a-In-Ga-O (cation ratio In:Ga = 1:5), O atom (bonded to 2 In and 1 Ga at 1.98 to 2.12 Å), defect-free, quenched sample 7 by r2SCAN meta-GGA (remark: such values missed their lab check; a learned potential made the glass) → NQCC C_Q for ¹⁷O 4.23 MHz, EFG tensor asymmetry 0.49